{"compound": "monoclinic WGeSi", "space_group": "Cm", "system": "(0 1 0) facet, 9.2 Å film", "method": "DFT (LDA)", "DOS within ~0.2 eV of E_F [states/eV per atom]": 0.600}
{"compound": "HgSiN2", "space_group": "P3m1", "system": "(11-20) surface, 9.4 Å film", "method": "DFT (r2SCAN)", "remark": "doubtful: the cells may differ in a second way, such as a distortion that only some of them made, so their differences needn't come from the stated change", "ionization potential (IP) [eV]": 5.51}
{"compound": "tetragonal LaLiSb₂", "space_group": "P4/nmm", "method": "SevenNet-0 (machine-learned potential)", "B_0 [GPa]": 50}
{"compound": "Sn₄Pd", "system": "film, in (110) orientation,, about 8 Å thick, with Al for the outermost Sn", "method": "DFT-PBEsol", "work function φ [eV]": 4.42}
{"compound": "trigonal CdSiCTe", "space_group": "P3m1", "system": "Ga(Si) defect, 1 in 9", "method": "DFT-PBEsol", "substitution energy [eV]": -0.39}
{"compound": "monoclinic SnHfSe₄", "space_group": "C2/m", "method": "PET-MAD-S 1.6+D3(BJ) (machine-learned potential)", "cell volume per atom [Å^3/atom]": 25.8}
{"compound": "orthorhombic SiCO₄", "space_group": "C222₁", "system": "B(C) defect, 1 in 4", "method": "hybrid DFT (HSE06)", "theoretical largest gap near E_F [eV]": 7.557, "theoretical energy separation between the highest filled and lowest empty states [eV]": 0.676, "total magnetic moment per cell [μ_B]": 0.988, "maximum spin magnetic moment on a single atom [μ_B]": 0.201}
{"compound": "MnAlGe (manganese aluminum germanide)", "system": "film, in (001) orientation,, about 12 Å thick", "method": "DFT-PBE", "work function φ [eV]": 4.59}